crystal, case, method, result
neutral Co atom interacting with a neutral Cs atom in vacuum, "lowest electronic state found, unrestricted calculation", scalar-relativistic r2SCAN, spin-squared expectation value ⟨S²⟩ at 0.3 Å 2.01; spin-squared expectation value ⟨S²⟩ at 0.35 Å 2.00; spin-squared expectation value ⟨S²⟩ at 0.4 Å 1.00; spin-squared expectation value ⟨S²⟩ at 0.45 Å 2.01; spin-squared expectation value ⟨S²⟩ at 0.5 Å 1.02; spin-squared expectation value ⟨S²⟩ at 0.6 Å 2.01
neutral Ca atom interacting with a neutral Ti atom in vacuum, "lowest electronic state found, unrestricted calculation", scalar-relativistic r2SCAN, spin-squared expectation value ⟨S²⟩ at 1.8 Å 6.05; spin-squared expectation value ⟨S²⟩ at 2 Å 6.16; spin-squared expectation value ⟨S²⟩ at 2.2 Å 6.30; spin-squared expectation value ⟨S²⟩ at 2.4 Å 6.39
neutral Hg atom interacting with a neutral Bi atom in vacuum, "lowest electronic state found, unrestricted calculation", scalar-relativistic r2SCAN, spin-squared expectation value ⟨S²⟩ at 2.8 Å 3.77; spin-squared expectation value ⟨S²⟩ at 3 Å 3.77
neutral B atom interacting with a neutral Ga atom in vacuum, "lowest electronic state found, unrestricted calculation", scalar-relativistic r2SCAN, spin-squared expectation value ⟨S²⟩ at 1.4 Å 2.22; spin-squared expectation value ⟨S²⟩ at 1.5 Å 2.28; spin-squared expectation value ⟨S²⟩ at 1.6 Å 2.29; spin-squared expectation value ⟨S²⟩ at 1.8 Å 2.23
an isolated pair of neutral Cu and Cd atoms, "lowest electronic state found, spin-unrestricted", scalar-relativistic r2SCAN, spin-squared expectation value ⟨S²⟩ at 1.3 Å 0.76; spin-squared expectation value ⟨S²⟩ at 1.4 Å 0.76; spin-squared expectation value ⟨S²⟩ at 1.5 Å 0.76; spin-squared expectation value ⟨S²⟩ at 1.6 Å 0.76; spin-squared expectation value ⟨S²⟩ at 1.8 Å 0.77; spin-squared expectation value ⟨S²⟩ at 2 Å 0.77
neutral Ca atom interacting with a neutral V atom in vacuum, "lowest electronic state found, unrestricted calculation", scalar-relativistic r2SCAN, spin-squared expectation value ⟨S²⟩ at 1.1 Å 3.76; spin-squared expectation value ⟨S²⟩ at 1.2 Å 3.77; spin-squared expectation value ⟨S²⟩ at 1.3 Å 3.78; spin-squared expectation value ⟨S²⟩ at 1.4 Å 3.80; spin-squared expectation value ⟨S²⟩ at 1.5 Å 8.77; spin-squared expectation value ⟨S²⟩ at 1.6 Å 8.79
neutral Se atom interacting with a neutral Cs atom in vacuum, "lowest electronic state found, unrestricted calculation", scalar-relativistic r2SCAN, spin-squared expectation value ⟨S²⟩ at 2.2 Å 0.76; spin-squared expectation value ⟨S²⟩ at 2.4 Å 0.76; spin-squared expectation value ⟨S²⟩ at 2.6 Å 0.76
neutral Sc atom interacting with a neutral In atom in vacuum, "lowest electronic state found, unrestricted calculation", scalar-relativistic r2SCAN, spin-squared expectation value ⟨S²⟩ at 2.2 Å 6.00; spin-squared expectation value ⟨S²⟩ at 2.4 Å 2.47; spin-squared expectation value ⟨S²⟩ at 2.6 Å 2.40
neutral Cl atom interacting with a neutral Hg atom in vacuum, "lowest electronic state found, unrestricted calculation", scalar-relativistic r2SCAN, spin-squared expectation value ⟨S²⟩ at 2.2 Å 0.76
neutral B atom interacting with a neutral F atom in vacuum, "lowest electronic state found, unrestricted calculation", scalar-relativistic r2SCAN, spin-squared expectation value ⟨S²⟩ at 0.05 Å 2.02; spin-squared expectation value ⟨S²⟩ at 0.07 Å 0.00; spin-squared expectation value ⟨S²⟩ at 0.1 Å 0.00; spin-squared expectation value ⟨S²⟩ at 0.125 Å 0.00; spin-squared expectation value ⟨S²⟩ at 0.15 Å 0.00; spin-squared expectation value ⟨S²⟩ at 0.2 Å 0.00
neutral Li atom interacting with a neutral Cr atom in vacuum, "lowest electronic state found, unrestricted calculation", scalar-relativistic r2SCAN, spin-squared expectation value ⟨S²⟩ at 2.2 Å 8.92
an isolated pair of neutral F and W atoms, "lowest electronic state found, spin-unrestricted", scalar-relativistic r2SCAN, spin-squared expectation value ⟨S²⟩ at 0.2 Å 0.76; spin-squared expectation value ⟨S²⟩ at 0.25 Å 0.76; spin-squared expectation value ⟨S²⟩ at 0.3 Å 0.77; spin-squared expectation value ⟨S²⟩ at 0.35 Å 0.76; spin-squared expectation value ⟨S²⟩ at 0.4 Å 0.76; spin-squared expectation value ⟨S²⟩ at 0.45 Å 0.76